Calculated properties

RuAl(110) (clean surface), surface Ru atom (bonded to H, 6 Al and 4 Ru; level with the adsorbate-free surface's top heavy atom) beside reacted HCOOH (split into CHO2 (on Al and Ru) and H (on Ru)), surface concentration Γ = 1.00 nm⁻² by r²SCAN on r²SCAN+rVV10 geometries (remark: other products may be lower) -> ground-state q_Bader(Ru) -1.63 e, Q_Bader of Ru (final state, incl. core-hole charge) -1.49 e
amorphous HfO₂ with 6.7×10¹⁴ OH/cm², reaction [C4H12NSi]* + Ru(tmm)(CO)3 → [C4H12NSi]Ru(tmm)(CO)2* + CO (Ru(tmm)(CO)3 = tricarbonyl(trimethylenemethane)ruthenium) at a full inhibitor layer of bis(dimethylamino)dimethylsilane (bound by SiMe2(NMe2)2 + H* → SiC4H12N* + C2H7N; 1.7 per nm²), less one molecule per cell,, surface cell area 1.19 nm², p = 10 Pa by transition-state theory on r²SCAN+rVV10 (remark: not checked against measurements; an unconfirmed saddle; one patch of a glass that a learned potential made; with estimated vibrations) -> lg(A/s⁻¹) for the forward reaction of the adsorbed reactant, T = 250 °C 13.1, log10(k/s⁻¹) from the adsorbed state at 250 °C -11.8
gas-phase reaction Nb(NtBu)(NEt2)3 → Nb(NtBu)H(NEt2)2 + EtN=CHMe by PBE0-D3(BJ) (remark: not checked against measurements) -> reaction enthalpy ΔHr at T = 298 K 169.4 kJ/mol, ΔrS(298 K, 1 bar) 196 J/(mol K)
Si (Fd3̄m, #227), Zn interstitial at the 90° Shockley partial dislocation, Burgers vector 1/6⟨112⟩, line along ⟨110⟩, glide plane (111), core structure: glide set, with the double-period reconstruction, one defect per 15.4 Å of line by r2SCAN (remark: not checked against measurements) -> +2/+1 charge-state transition energy in the bulk crystal, away from the dislocation, referenced to the bulk valence band edge 0.03 eV, +1/0 charge-state transition energy in the bulk crystal, away from the dislocation, referenced to the bulk valence band edge 0.40 eV
polar orthorhombic (Pca21) ZrO2, (111) film at 0% biaxial strain, uniform polarization reversal through the tetragonal structure by HSE06 on r²SCAN+rVV10 geometries (remark: not checked against measurements) -> ΔEsw (switching barrier) 41.2 meV per formula unit
ZnInGaO4 (R3m), Nb on Ga's site, ordered model, charge +2, no free-carrier scattering, 1e20 defects/cm³, averaged over directions by HSE06 (partly with r²SCAN force constants) + T-matrix and Boltzmann transport (remark: the same calculation in r2SCAN missed its lab check on dopants that give free carriers; the real, disordered material conducts heat much less well) -> phonon thermal conductivity at room temperature with the defect's mass mismatch but unchanged force constants 25.2 W/m-K
MgO (Fm-3m), Sb on Mg's site, charge +3 by PBEsol -> diagonal element of the isotropic on-site force-constant matrix of Sb 40.4 eV/Å²
Si₂H₆/rutile SnO₂(110), hydroxylated (terminal OH: 4.7 nm⁻², bridging OH: 4.7 nm⁻²), molecular adsorbate, areal density 0.78 nm⁻² by r²SCAN+rVV10 (remark: at best metastable, as a reacted form is lower in r2SCAN+rVV10) -> shortest adsorbate-surface Si(ads)···O(surf) contact (non-bonded) 3.31 Å, maximum change in Si–Si bond length upon adsorption 0.002 Å, maximum change in Si–H bond length upon adsorption 0.002 Å
the reaction Hf(NH)I* → Hf(HI)N* on Hf/N-terminated HfN(100) by rev-vdW-DF2 (remark: this method puts whole depositions too far uphill; the program warned about an electronic state) -> surface reaction energy ΔE, each adsorbate in its own cell 3.08 eV
amorphous SiO2 with 4.1 OH per nm², reaction [C2H3O2]* + AlMe3 → Me* + [C2H3O2]AlMe2 (AlMe3 = trimethylaluminium) at a full inhibitor layer of acetic acid (bound by AcOH + OH* → C2H3O2* + H2O; 3.4 per nm²), 1.45 nm² cell by optB88-vdW//r²SCAN+rVV10 (remark: not checked against measurements; from a constrained structure, not a true saddle; one patch of a glass that a learned potential made; the slab has a lower form) -> apparent activation energy relative to the separated reactants -0.10 eV, activation barrier relative to the adsorbed state 1.14 eV
the product complex of the gas-phase ligand exchange IrCl3 + AlH3 → IrHCl2 + AlH2Cl, triplet by PBE0-D3(BJ)//ωB97X-D3(BJ) (remark: not checked against measurements; strong spin-orbit coupling is left out) -> relative enthalpy at 298 K (vs. separated reactants) -354.7 kJ/mol
bixbyite In2O3 (Ia-3), C on O's site next to interstitial H, charge +1, C1 symmetry, local vibrational mode: the 3rd highest of 6, a bend or wag of H across its bond to C by RPBE at r²SCAN's lattice -> harm. freq. 917 1/cm
surface reaction H₂O_ads → OH_ads + H_ads on C54-type TiSi₂(131) terminated by both Si and Ti atoms (axis convention a < b < c) by harmonic transition-state theory on RPBE//rev-vdW-DF2 -> 200 °C forward rate constant, log10(k/s⁻¹) 8.5, 300 °C forward rate constant, log10(k/s⁻¹) 9.1, 400 °C forward rate constant, log10(k/s⁻¹) 9.6, log10 of the backward rate constant in site⁻¹ s⁻¹ at 300 °C and unit coverages 3.1, log₁₀ of the surface reaction probability per collision from the gas phase at 300 °C -0.3
the gas-phase dissociative ionization e⁻ + NEtMe2 → NMe2⁺ + C2H5 + 2 e⁻, parent molecule: ethyldimethylamine by CCSD(T)//ωB97X-D3(BJ) (remark: a ground state's spin is unsure; the ion is taken intact, though it has a lower isomer) -> thermodynamic energy threshold E_thr at 0 K 12.25 eV
Be-doped rock-salt MgO (1 Be replacing Mg in 16 formula units), Cm phase under (111) epitaxial strain to match NbN by LDA (remark: not checked against measurements) -> ΔE_strain relative to the unstrained structure 99.9 meV per formula unit, mean biaxial stress (negative if compressive) 16.0 GPa, biaxial strain (positive = tensile) 5.11 %
uncovered (111) face of iridium, N atom (bonded to 3 F, and to Ir of the surface) of intact adsorbed NF3, surface concentration Γ = 0.98 nm⁻² by RPBE ΔSCF on r²SCAN+rVV10 geometries (remark: its lab check passed, but had no case like this; at best metastable, as a reacted form is lower) -> N 1s binding energy (referenced to the Fermi level, calibrated to one measured line) 404.76 eV
gaseous BMe(OH)2⁺, doublet, cation of: dihydroxy(methyl)borane by ωB97X-D3(BJ) -> minimum Hirshfeld spin population ρs of an individual OH ligand 0.05, max. Hirshfeld spin on one OH ligand 0.15
protonolysis reaction WCl₅(g) + N₂H₄(g) → W(NH₂NH)Cl₄(g) + HCl(g) by r²SCAN-D4//ωB97X-D3(BJ) (remark: the same calculation in ωB97M-V missed its lab check on activation energies; a lower saddle may exist; a far lower saddle may exist; strong spin-orbit coupling is left out) -> transition-state enthalpy at 298 K (relative to the separated reactants, doublet path, step 2 of 2) -59.4 kJ/mol
gas-phase dissociative electron attachment e⁻ + Re(NMe2) → Re + NMe2⁻ by ωB97M-V//ωB97X-D3(BJ) (remark: not checked against measurements) -> thermodynamic energy threshold E_thr at 0 K 1.71 eV
H-transfer step from adsorbed CH₃C(O)NCH₂ to the Ru(101̄5) surface, CH₃C(O)NCH₂* → CH₃C(O)NCH* + H* by harmonic transition-state theory on r²SCAN+rVV10//rev-vdW-DF2 (remark: the same calculation in rev-vdW-DF2 missed its lab check on barriers) -> 200 °C forward rate constant, log10(k/s⁻¹) 8.2, 300 °C forward rate constant, log10(k/s⁻¹) 9.0, 400 °C forward rate constant, log10(k/s⁻¹) 9.5, log10 of the backward rate constant in site⁻¹ s⁻¹ at 300 °C and unit coverages 7.9, log₁₀ of the surface reaction probability per collision from the gas phase at 300 °C 0.0
cobalt silicide (CoSi₂), B-steps, running along a close-packed direction with triangular microfacets, on the (111) surface, fluorite structure, unreconstructed, terrace ending in a whole Si-Co-Si layer, one layer high, from the vicinal (221) surface with terraces 10.8 Å wide, second lowest-energy edge termination in PBEsol at midway chemical potentials, whose least coordinated atom is Si with 4 neighbours, with 1 more Si atom per period than the crystal and its terraces would have, mean over the Si atoms with 7 neighbours within 2.76 Å by PBEsol -> displacement u⊥ from the bulk lattice site (normal to the vicinal plane, positive outwards) -0.03 Å, average change from bulk in the lengths of bonds to neighboring atoms -0.8 %
cuprite Cu₂O, V_O-Hᵢ associate, charge +1, D2d but nearly Td symmetry, local vibrational mode: the highest of 2, 2-fold degenerate by r2SCAN (remark: the H fills the vacancy) -> proportion of the vibrational mode's kinetic energy localised on the hydrogen of the defect 0.99
amorphous Si₃N₄ surface with 4.3 NH₂ nm⁻² and 4.3 NH nm⁻², reaction N-H* + Ru(PhEt)(Et-chd) → N-Ru(Et-chd)(PhEt·H)* (Ru(PhEt)(Et-chd) = (1-ethyl-1,4-cyclohexadiene)(ethylbenzene)ruthenium), surface cell area 1.16 nm², p = 10 Pa by transition-state theory on ωB97M-V//r²SCAN+rVV10 (remark: r2SCAN+rVV10 missed its lab check on sticking probabilities; a lower path may exist; crowded by its periodic images; its edge-sharing tetrahedra may be unusually reactive; one patch of a glass that a learned potential made; the adsorbed and transition states count from slightly different forms of the surface; the product can fall back, so it assumes a further step that takes 1 s; the reference surface relaxed to a lower form; the slab has a lower form; with estimated vibrations) -> log10(r_net / s⁻¹) per site at 150 °C, competing reactions neglected -17.6, log10(r_net / s⁻¹) per site at 250 °C, competing reactions neglected -16.1, log10(r_net / s⁻¹) per site at 350 °C, competing reactions neglected -16.0, log10(r_net / s⁻¹) per site at 450 °C, competing reactions neglected -16.0
N2 O1 Si2 (Cmc2₁, #36), Al_Si, M_tot = 1 μ_B at q = 0, M_tot = 0 μ_B at q = -1 by DD-r²SCAN (remark: such values missed their lab check) -> PL band width W(0 K) for electron capture by the 0 state 0.74 eV
ferroelectric o-phase (Pca21) HfO₂ (001) layer between two grounded Re (0001) contacts, thickness 8 cation layers, hcp-Re strained to the film's in-plane lattice, single domain, abrupt interfaces, cubic fluorite as the polarization reference by r²SCAN+rVV10 (remark: this method missed its lab check; the electrode is strained by up to 5.3%; includes any change in the interface's bonding) -> ΔφBn on switching P from pointing toward the electrode to pointing away from it -1.07 eV, switching-induced shift of the electron injection barrier, extrapolated to a thick film (P away from minus toward the electrode) -0.87 eV, eff. screening length -0.070 Å
argon–niobium neutral-atom pair in isolation, lowest-lying state found, central collision (b = 0), energy in the centre-of-mass frame by scalar-relativistic ωB97M-V (remark: not checked against measurements) -> r_min at 1000 eV 0.553 Å, r_min at 3000 eV 0.3786 Å
rhombohedral BaTiO3 (R3m), B on O's site by DD-RSH-CAM (remark: not converged with the cell's size) -> trap level Et − Ev (+4/−2) 4.47 eV, trap depth Ec − Et (+4/−2) 0.83 eV
atomic O adsorbed on hydroxylated hexagonal La2O3(0001), with 10.0 OH per nm², at an adsorbate coverage of 0.83 per square nanometre by r²SCAN+rVV10 (remark: not checked against measurements; one of several forms of this termination; the surface is metastable, as it has a lower form; a bond of the surface opens) -> ΔE_ads (negative means binding) -1.60 eV, adsorption energy referenced to half a gas-phase O₂ molecule 1.23 eV
dissociative (e,2e) reaction of gas-phase WO₂Br leading to neutral WOBr and the O⁺ ion by r²SCAN-D4//ωB97X-D3(BJ) (remark: not checked against measurements) -> thermodynamic energy threshold E_thr at 0 K 21.01 eV
NiCp(NO) adsorbed on Ni/Si-terminated NiSi(111) by r²SCAN+rVV10//rev-vdW-DF2 (remark: the same calculation in rev-vdW-DF2 missed its lab check on binding energies) -> harmonic Gibbs free energy of adsorption at 10 Pa and 200 °C -1.93 eV, harmonic Gibbs free energy of adsorption at 10 Pa and 300 °C -1.66 eV, harmonic Gibbs free energy of adsorption at 10 Pa and 400 °C -1.38 eV
Cu self-diffusion along the coincidence interface of Cu(111) with C-terminated 3C-SiC(-1-1-1), periodic interface cell with 13:9 surface cells, 13.9° between the lattices, SiC strain -1.4% × -1.4% by r2SCAN (remark: this method missed its lab check; an idealized interface) -> E_f(V_Cu) 0.55 eV, Cu self-interstitial formation energy 2.77 eV
non-crystalline In–Ga–Zn oxide with [In]:[Ga]:[Zn] = 1:1:2, Ga atom (bonded to 4 O at 1.82 to 1.89 Å), melt-quench model no. 2, without defects by HSE06 on r²SCAN geometries (remark: such values missed their lab check; a learned potential made the glass) -> ⁷¹Ga NMR quadrupolar coupling parameter C_Q -13.0 MHz